Calculated properties

[PBEsol+SOC] Sr3LaFe4C4 [I4mm], on the lattice of Ca3LaFe4C4: density of states within about 0.4 eV of the Fermi level = 0.824 states/eV per atom
[DFT (PBEsol)] Ti5In [P-62m], +1% biaxial strain in the (0001) plane: lowest optical phonon at the zone centre (negative if imaginary) = 117.2 cm⁻¹
[DFT (LDA)] CsRbBr2F2 [I4mm], at 2 GPa: volume = 24.9 Å³/atom
[TM] rock salt GaN [Fm-3m, No. 225], -3% (111) biaxial strain: energy relative to the unstrained cell = 28.10 meV/atom, mean in-plane stress, positive in tension = -17.18 GPa
[PBEsol+D3(BJ)] CsLi2P [R-3m, No. 166], at the lattice parameters of CsLi2As: calculated band gap = 0.75 eV
[MACE-MPA-0 (machine-learned potential)] Zn2Y [Fd-3m, No. 227]: volume = 19.0 Å³/atom
[WC] AuInGa2 [P4/mmm] (remark: doubtful): mean Fermi velocity = 9.374 10⁵ m/s
[DFT (r2SCAN)] Ga3AlB3N7 [R3m], at 8 GPa (remark: without LO-TO splitting): highest zone-center phonon frequency = 1243 cm-1
[HSE12+SOC] LaHfNbO6 [P-31c, No. 163], +0.5% (0001) biaxial strain: calculated smallest direct gap = 5.849 eV
[DFT (PBEsol)] RuAs4 [P-1]: transverse speed of sound in a polycrystal = 3.223 km/s, elastic Debye temperature = 401.1 K
[PET-OMat-S (machine-learned potential)] Be2CuAlTe4 [I-42m, No. 121], at p = 1.5 GPa: volume = 24.7 Å³/atom
[DFT (PBEsol)] Ti5VC3N3 [P3m1] (remark: without LO-TO splitting): highest zone-center phonon frequency = 710 cm-1
[DFT (LDA)] Be6TeO5 [P31m, No. 157] (remark: doubtful): hole mass (harmonic mean over directions) = 2.344 m_e
[DFT (LDA)] LiScTe2 [R-3m]: lowest optical phonon at the zone centre (negative if imaginary) = 96.99 cm⁻¹
[vdW-DF-cx] Rh3P2 [P-4m2, No. 115]: density of states within about 0.4 eV of the Fermi level = 0.573 states/eV per atom
[WC] BaCdBiF [P4/nmm, No. 129]: volume = 26.0 Å³/atom